Calculated properties

Formula; Space group; Case; Theory; Result
tetragonal AgCuSn; #139; -; PBE; enthalpy of formation 0.0 eV atom⁻¹
SrMg2N2; P-3m1; -3.6% biaxial strain in the (0001) plane; PBE; static dielectric constant κ 20
monoclinic W2NbCN2; #8; Cm site ordering, fraction of unlike pairs = 67%; r2SCAN; "density of states within about 0.4 eV of the Fermi energy 0.351 states/eV per atom; ΔE relative to the Pm configuration 10.70 meV atom⁻¹"
monoclinic CdMnS2; #12; under biaxial strain of +3% in the (001) plane; LDA; largest on-site spin moment 4.569 μ_B
tetragonal BaSnZr2O6; #123; -; GLLB-SC; calculated minimum direct band gap 5.254 eV
hexagonal HfTiN2; #187; cell parameters taken from HfZrN2; PBEsol; density of states within about 0.2 eV of the Fermi energy 0.313 states/eV per atom
trigonal copper iron diselenide; #156; under biaxial strain of +1.5% in the (0001) plane; LDA; magnetization M 0.9 Bohr magnetons per atom
monoclinic In3Al5P8; #8; -; GFN1-xTB (tight binding); wavenumber of the lowest-lying optical phonon at the Brillouin zone centre (negative if imaginary) 43.37 cm^-1
tetragonal Cu2AlGaS4; #82; under biaxial strain of -1% in the (001) plane; PET-OMAD-S (machine-learned potential); average volume per atom 18 Å³ per atom
tetragonal CdZn3S4; #99; -; rev-vdW-DF2; enthalpy of formation -0.3 eV atom⁻¹
monoclinic HfZr2TiSi4; #6; -; PET-OMat-S (machine-learned potential); wavenumber of the lowest-lying optical phonon at the Brillouin zone centre (negative if imaginary) 98.11 cm^-1
hexagonal TiCu; #187; under biaxial strain of -0.8% in the (0001) plane; MACE-MPA-0 (machine-learned potential); "E_strain 1.230 meV atom⁻¹; half-trace of the in-plane stress tensor (compression negative) -1.730 GPa"
rhombohedral NiPd; #166; -; r2SCAN; "density of states within about 0.2 eV of the Fermi energy 0.606 states/eV per atom; average band velocity magnitude at E_F 4.841 10⁵ m/s; spin polarization near the Fermi level -51.65 %; largest on-site spin moment 0.963 μ_B"
SbTaC2; R3m; -; PBEsol+D3(BJ)+SOC; average volume per atom 17 Å³ per atom
1T-hafnium(IV) sulfide; -; under biaxial strain of -1.2% in the (0001) plane; GW (G0W0@PBE); calculated minimum direct band gap 2.782 eV
Ta2Nb3C5; Immm; +1.5% uniaxial strain along [100]; revPBE; "density of states within about 0.2 eV of the Fermi energy 0.361 states/eV per atom; E_strain 3.947 meV atom⁻¹; uniaxial tensile stress (negative in compression) 7.041 GPa"